compound & space group & case & method & remark & result \\
\hline
orthorhombic Sr$_{9}$Cd$_{4}$Bi$_{9}$ & #55 & -1% biaxial strain in the (010) plane & MACE-MPA-0 (machine-learned potential) & - & energy relative to the unstrained cell 1.210 meV/atom; mean in-plane stress, positive in tension -0.559 GPa \\
Al3Se3S & R-3m & - & DFT (PBEsol) & - & density of states within about 0.4 eV of the Fermi level 0.258 states/eV per atom; shear modulus (Hill average) 19.22 GPa; Young's modulus (Hill average) 52.94 GPa; elastic constant C11 100.5 GPa; elastic constant C12 55.55 GPa; elastic constant C13 53.48 GPa \\
rhombohedral Mg$_{3}$CdZn$_{3}$O$_{7}$ & #160 & - & MACE-MPA-0 (machine-learned potential) & - & volume 12.9 Å³ per atom \\
orthorhombic NbNi$_{2}$Al$_{8}$ & #71 & +1.5% biaxial strain in the (100) plane & r2SCAN+rVV10 & doubtful: the average over energy may be far from the value at the Fermi level itself, and can even change the other way & density of states within about 0.4 eV of the Fermi level 0.293 states/eV per atom \\